Crystal  Case  Theory  Remark  Result
hydroxylated monoclinic ZrO₂(1̄11) facet bearing 4.5 bridging OH groups per square nanometer  reaction C2H3O2* + H2O → AcOH + OH* at a full inhibitor layer of acetic acid (bound by AcOH + OH* → C2H3O2* + H2O; 4.5 per nm²), 1.33 nm² supercell, gas pressure 10 Pa  transition-state theory on r²SCAN+rVV10  this method missed its lab check on layers' densities and losses  −kB d ln k_des/d(1/T) of the gaseous product at 250 °C 1.01 eV; log10 of the attempt frequency for desorption of the volatile product in s⁻¹ at 250 °C 18.6; log10 of the desorption rate constant of the gaseous product in s⁻¹ at 250 °C 8.9
amorphous Al2O3 with 7.2 OH per nm²  reaction O-H* + SiMe2(nOct)(NMe2) → O-SiMe2(nOct)* + HNMe2 (SiMe2(nOct)(NMe2) = (dimethylamino)dimethyl(octyl)silane), 2.22 nm² cell, gas at 10 Pa  transition-state theory on r²SCAN+rVV10  not checked against measurements; one patch of a glass that a learned potential made; the slab has a lower form  −kB d ln k_des/d(1/T) of the gaseous product at 250 °C 0.39 eV; log10 of the attempt frequency for desorption of the volatile product in s⁻¹ at 250 °C 16.2; log10 of the desorption rate constant of the gaseous product in s⁻¹ at 250 °C 12.4
amorphous SiO2 with 4.1 OH per nm²  reaction O-H* + HfCl4 → O-HfCl3* + HCl at a full inhibitor layer of trimethoxy(propyl)silane (bound by Si(nPr)(OMe)3 + H* → SiC5H13O2* + CH4O; 2.8 per nm²), 1.45 nm² cell, gas at 10 Pa  transition-state theory on ωB97M-V//r²SCAN+rVV10  not checked against measurements; one patch of a glass that a learned potential made; the separated products may be too high; the slab has a lower form; with estimated vibrations  −kB d ln k_des/d(1/T) of the gaseous product at 250 °C 0.48 eV; log10 of the desorption rate constant of the gaseous product in s⁻¹ at 250 °C 11.0
2×1-reconstructed Si(100) with both atoms of each dimer terminated by one H apiece  reaction Ru(dmbd)(CO)3 → Ru(dmbd)(CO)2* + CO (Ru(dmbd)(CO)3 = tricarbonyl(2,3-dimethylbutadiene)ruthenium), 1.18 nm² supercell, gas pressure 10 Pa  transition-state theory on HSE06-D3(BJ)//r²SCAN+rVV10  not checked against measurements; with estimated vibrations  −kB d ln k_des/d(1/T) of the gaseous product at 250 °C 0.16 eV; log10 of the desorption rate constant of the gaseous product in s⁻¹ at 250 °C 10.8
amorphous MoO₃ with an OH density of 4.1 nm⁻², as a model of native Mo oxide  reaction O-H* + MoO2Cl2 → O-MoO2Cl* + HCl at a full inhibitor layer of aniline (bound by aniline + OH* → C6H6N* + H2O; 2.7 per nm²), less one molecule per cell,, 1.46 nm² supercell, gas pressure 10 Pa  transition-state theory on HSE06-D3(BJ)//r²SCAN+rVV10  not checked against measurements; a structure isn't fully relaxed; one patch of a glass that a learned potential made; with estimated vibrations  −kB d ln k_des/d(1/T) of the gaseous product at 400 °C 0.41 eV; log10 of the desorption rate constant of the gaseous product in s⁻¹ at 400 °C 12.9
OH-terminated amorphous Ta₂O₅ (4.7 OH nm⁻²)  reaction AcOH* → AcOH at a full inhibitor layer of acetic acid (bound by AcOH + OH* → C2H3O2* + H2O; 3.9 per nm²), 1.27 nm² surface unit cell  transition-state theory on r²SCAN+rVV10  this method missed its lab check on layers' densities and losses; one patch of a glass that a learned potential made; the slab has a lower form; with estimated vibrations  −kB d ln k_des/d(1/T) of the gaseous product at 250 °C 0.47 eV; log10 of the attempt frequency for desorption of the volatile product in s⁻¹ at 250 °C 16.3; log10 of the desorption rate constant of the gaseous product in s⁻¹ at 250 °C 11.8
Cu2O(100) with 5.6 bridging OH per nm² (a model of copper's native oxide)  reaction [C2H5O]* + MoCl5 → Cl* + [C2H5O]MoCl4 at a full inhibitor layer of ethanol (bound by EtOH + OH* → C2H5O* + H2O; 5.6 per nm²), less one molecule per cell,, 1.43 nm² cell, gas at 10 Pa  transition-state theory on optB88-vdW//r²SCAN+rVV10  not checked against measurements; in the adsorbed product the ligand only bridges to the surface; other bonds change too; with estimated vibrations  −kB d ln k_des/d(1/T) of the gaseous product at 400 °C 0.83 eV; log10 of the desorption rate constant of the gaseous product in s⁻¹ at 400 °C 12.8
β-Si3N4(0001) with 6.0 OH and 6.0 NH per nm²  reaction O-H* + Ru(EtCp)2 → O-Ru(EtCp)* + EtCpH (Ru(EtCp)2 = bis(ethylcyclopentadienyl)ruthenium) at a full inhibitor layer of bis(dimethylamino)dimethylsilane (bound by SiMe2(NMe2)2 + H* → SiC4H12N* + C2H7N; 2.0 per nm²), less one molecule per cell,, 1.50 nm² cell, gas at 10 Pa  transition-state theory on ωB97M-V//r²SCAN+rVV10  not checked against measurements; the slab has a lower form; with estimated vibrations  −kB d ln k_des/d(1/T) of the gaseous product at 250 °C 1.46 eV; log10 of the desorption rate constant of the gaseous product in s⁻¹ at 250 °C 5.6
OH-functionalized 4H-SiC(0001) with one group on each top-layer Si atom  reaction O-H* + MoF6 → O-MoF5* + HF, 0.98 nm² supercell, gas pressure 10 Pa  transition-state theory on rev-vdW-DF2//r²SCAN+rVV10  not checked against measurements; on the hexagonally stacked one of this polytype's two terraces  −kB d ln k_des/d(1/T) of the gaseous product at 250 °C 0.33 eV; log10 of the desorption rate constant of the gaseous product in s⁻¹ at 250 °C 12.5
TiN(111), with a full layer of O in the places of the next N, and H on one O in three  reaction OH* + H2 → H* + H2O, 0.93 nm² cell, gas at 10 Pa  transition-state theory on optB88-vdW//r²SCAN+rVV10  not checked against measurements  −kB d ln k_des/d(1/T) of the gaseous product at 250 °C 0.52 eV; log10 of the desorption rate constant of the gaseous product in s⁻¹ at 250 °C 10.5
amorphous TiO2 with 4.1 OH per nm²  reaction C2H3O2* + H2 → AcOH + H* at a full inhibitor layer of acetic acid (bound by AcOH + OH* → C2H3O2* + H2O; 4.1 per nm²), 1.46 nm² cell, gas at 10 Pa  transition-state theory on optB88-vdW//r²SCAN+rVV10  r2SCAN+rVV10 missed its lab check on layers' densities and losses; one patch of a glass that a learned potential made  −kB d ln k_des/d(1/T) of the gaseous product at 250 °C 1.12 eV; log10 of the desorption rate constant of the gaseous product in s⁻¹ at 250 °C 7.4
amorphous Si₂N₂O surface terminated with 1.7 NH₂, 3.4 OH and 3.4 NH groups per nm²  reaction O-H* + MoCl5 → O-MoCl4* + HCl at a full inhibitor layer of (dimethylamino)trimethylsilane (bound by SiMe3(NMe2) + H* → SiC3H9* + C2H7N; 2.5 per nm²), less one molecule per cell,, 1.18 nm² supercell, gas pressure 10 Pa  transition-state theory on rev-vdW-DF2//r²SCAN+rVV10  not checked against measurements; its edge-sharing tetrahedra may be unusually reactive; one patch of a glass that a learned potential made; the slab has a lower form; with estimated vibrations  −kB d ln k_des/d(1/T) of the gaseous product at 400 °C 0.26 eV; log10 of the desorption rate constant of the gaseous product in s⁻¹ at 400 °C 10.8
pristine Cu(111)  reaction [C6H6N]* + Hf(OiPr)4 → OiPr* + [C6H6N]Hf(OiPr)3 (Hf(OiPr)4 = tetraisopropoxohafnium) at a full inhibitor layer of aniline (bound by aniline → C6H6N* + ½ H2; 5.4 per nm²), 1.48 nm² supercell, gas pressure 10 Pa  transition-state theory on optB88-vdW//r²SCAN+rVV10  not checked against measurements; a surface atom is drawn up, over an unknown barrier; with estimated vibrations  −kB d ln k_des/d(1/T) of the gaseous product at 250 °C 2.04 eV; log10 of the desorption rate constant of the gaseous product in s⁻¹ at 250 °C -0.4
W native oxide, modeled as a-WO₃ with 4.1 OH/nm²  reaction C2H3O2* + H2O → AcOH + OH* at a full inhibitor layer of acetic acid (bound by AcOH + OH* → C2H3O2* + H2O; 3.4 per nm²), 1.46 nm² supercell, gas pressure 10 Pa  transition-state theory on r²SCAN+rVV10  this method missed its lab check on layers' densities and losses; one patch of a glass that a learned potential made; other bonds change too  −kB d ln k_des/d(1/T) of the gaseous product at 250 °C 0.44 eV; log10 of the attempt frequency for desorption of the volatile product in s⁻¹ at 250 °C 16.2; log10 of the desorption rate constant of the gaseous product in s⁻¹ at 250 °C 12.0
OH-terminated amorphous HfO₂ (6.7 OH nm⁻²)  reaction O-H* + AlMe2(OiPr) → O-AlMe2* + iPrOH (AlMe2(OiPr) = isopropoxodimethylaluminium), 1.19 nm² supercell, gas pressure 10 Pa  transition-state theory on r²SCAN+rVV10  not checked against measurements; one patch of a glass that a learned potential made  −kB d ln k_des/d(1/T) of the gaseous product at 250 °C 0.57 eV; log10 of the attempt frequency for desorption of the volatile product in s⁻¹ at 250 °C 18.0; log10 of the desorption rate constant of the gaseous product in s⁻¹ at 250 °C 12.6
OH-terminated amorphous InGaZnO₄ (6.9 OH nm⁻²)  reaction O-H* + SiMe3(NMe2) → O-SiMe3* + HNMe2 (SiMe3(NMe2) = (dimethylamino)trimethylsilane), 1.16 nm² supercell, gas pressure 10 Pa  transition-state theory on optB88-vdW//r²SCAN+rVV10  not checked against measurements; one patch of a glass that a learned potential made; the slab has a lower form  −kB d ln k_des/d(1/T) of the gaseous product at 250 °C 0.53 eV; log10 of the desorption rate constant of the gaseous product in s⁻¹ at 250 °C 10.7
pristine Ru(0001)  reaction [C2H2N3]H* + HfCp(NMe2)3 → [C2H2N3]Hf(C5H5)(NMe2)2* + HNMe2 (HfCp(NMe2)3 = (cyclopentadienyl)tris(dimethylamido)hafnium) at a full inhibitor layer of 1,2,4-triazole (bound by triazole → C2H3N3*; 3.8 per nm²), less one molecule per cell,, 1.57 nm² supercell, gas pressure 10 Pa  transition-state theory on optB88-vdW//r²SCAN+rVV10  not checked against measurements; the separated products may be too high; with estimated vibrations  −kB d ln k_des/d(1/T) of the gaseous product at 250 °C 0.99 eV; log10 of the desorption rate constant of the gaseous product in s⁻¹ at 250 °C 9.4
wurtzite CoO(0001) with 5.7 bridging OH per nm² (a model of native cobalt oxide)  reaction Ru(tmm)(CO)3 → C7H5O3Ru* + H* (by C-H scission, and then H2O leaves to the gas, taking the surface's OH with it; Ru(tmm)(CO)3 = tricarbonyl(trimethylenemethane)ruthenium), 1.40 nm² supercell, gas pressure 10 Pa  transition-state theory on r²SCAN+rVV10  not checked against measurements; with estimated vibrations  −kB d ln k_des/d(1/T) of the gaseous product at 250 °C 1.30 eV; log10 of the attempt frequency for desorption of the volatile product in s⁻¹ at 250 °C 16.8; log10 of the desorption rate constant of the gaseous product in s⁻¹ at 250 °C 4.3
hexagonal La₂O₃(0001) surface with a hydroxyl density of 10.0 OH/nm²  reaction OH* + aniline → NHPh* + H2O, 1.20 nm² supercell, gas pressure 10 Pa  transition-state theory on optB88-vdW//r²SCAN+rVV10  not checked against measurements; the slab has a lower form; the surface has many forms, and lower ones may exist  −kB d ln k_des/d(1/T) of the gaseous product at 250 °C 1.27 eV; log10 of the desorption rate constant of the gaseous product in s⁻¹ at 250 °C 4.6
AlN(0001) slab in which three of every four top aluminum atoms carry NH₂ and the fourth carries NH₃  reaction N-H* + MoCl5 → N-MoCl4* + HCl, 1.00 nm² supercell, gas pressure 10 Pa  transition-state theory on HSE06-D3(BJ)//r²SCAN+rVV10  not checked against measurements; other bonds change too; the polar slab has an unscreened field  −kB d ln k_des/d(1/T) of the gaseous product at 250 °C 0.36 eV; log10 of the desorption rate constant of the gaseous product in s⁻¹ at 250 °C 11.1